Simulation summary

Crystal & Space group & System & Functional & Remark & Result \\
\hline
Co2Al5 & P6_3/mmc, #194 & - & DFT (LDA) & - & D(E) averaged from about 0.4 eV below to about 0.4 eV above EF 0.284 states/eV per atom \\
Nb3B2 & P4/mbm, #127 & Lu replacing Nb (6-fold site), x_Lu = 8.33% & v2-sregTM & - & D(E) averaged from about 0.4 eV below to about 0.4 eV above EF 0.395 states/eV per atom \\
Nb2B3 & Cmcm, #63 & - & DFT (PBEsol) & - & D(E) averaged from about 0.4 eV below to about 0.4 eV above EF 0.280 states/eV per atom \\
URuSn & P31m, #157 & neutral vacant Ru site (next to 6 Sn and 3 U), cell size N_atoms = 27 & DFT (r2SCAN) & - & D(E) averaged from about 0.4 eV below to about 0.4 eV above EF 0.969 states/eV per atom; degree of spin polarisation around EF 38.03 %; net spin magnetization integrated over the cell 17.05 μ_B; maximum local spin moment 2.045 μ_B \\
Sr5Si2As & I4/mcm & neutral As interstitial, 32-atom cell & MS-PBEl & - & D(E) averaged from about 0.4 eV below to about 0.4 eV above EF 0.249 states/eV per atom \\
Pd2Sn4Sb & R-3m, #166 & Co replacing Pd, 1 of 8 replaced & hybrid DFT (HSE06) & - & D(E) averaged from about 0.4 eV below to about 0.4 eV above EF 0.427 states/eV per atom \\
BaIrP & P2_13, #198 & neutral vacant Ba site, cell size N_atoms = 48 & hybrid DFT (HSE06) & - & D(E) averaged from about 0.4 eV below to about 0.4 eV above EF 0.332 states/eV per atom \\
Hf4Nb2C3N3 & P2/m, #10 & neutral interstitial C, cell size N_atoms = 24 & OFR2 & - & D(E) averaged from about 0.4 eV below to about 0.4 eV above EF 0.281 states/eV per atom \\
YIn3Te4 & R-3m, #166 & neutral vacant In site (site 2 of 2), cell size N_atoms = 32 & DFT (PBEsol) & - & D(E) averaged from about 0.4 eV below to about 0.4 eV above EF 0.286 states/eV per atom \\
Nb2GaN & P6_3/mmc, #194 & neutral antisite Nb on the Ga sublattice, cell size N_atoms = 32 & DFT (r2SCAN) & doubtful: it relaxed to a cell whose proportions differ from the given one's by over 8% & D(E) averaged from about 0.4 eV below to about 0.4 eV above EF 0.420 states/eV per atom \\
La2Pt3InGa4 & C222, #21 & Sn replacing Ga (site 1 of 3), 1 of 12 replaced & DFT (PBEsol) & - & D(E) averaged from about 0.4 eV below to about 0.4 eV above EF 0.535 states/eV per atom \\
ScPt2Ga7 & Fmmm, #69 & Sn replacing Ga (12-fold site), 1 of 21 replaced & DFT (r2SCAN) & - & D(E) averaged from about 0.4 eV below to about 0.4 eV above EF 0.258 states/eV per atom \\
Hf8C4N3 & C2/m, #12 & Ti replacing Hf (next to 4 C and 1 N), 1 of 16 replaced & hybrid DFT (HSE06) & - & D(E) averaged from about 0.4 eV below to about 0.4 eV above EF 0.203 states/eV per atom \\
Au4GeP10 & R3m & neutral Au vacancy (4-fold site), 30-atom cell & DFT (PBEsol) & - & D(E) averaged from about 0.4 eV below to about 0.4 eV above EF 0.199 states/eV per atom \\
TiSnS2Se2 & Cm, #8 & - & hybrid DFT (HSE06) & doubtful: the average over energy may be far from the value at the Fermi level itself, and can even change the other way & D(E) averaged from about 0.4 eV below to about 0.4 eV above EF 0.067 states/eV per atom \\
A15 Nb3Si & - & Pt replacing Nb, 1 of 24 replaced & HISS & - & D(E) averaged from about 0.4 eV below to about 0.4 eV above EF 0.630 states/eV per atom \\